Simulation summary

Q: What does PBEsol+DMFT give for CoGe2 (I4/mmm)?
A: The computed Eg is 0.0 eV.
Experimentally, CoGe2 (phase not stated) has a band gap of 0 eV (metallic, no gap).

Task: estimate the r2SCAN+rVV10 result for AlNiNbTa (#216) (fixed TaMoNiAl cell).
Answer: computed Eg 0.0 eV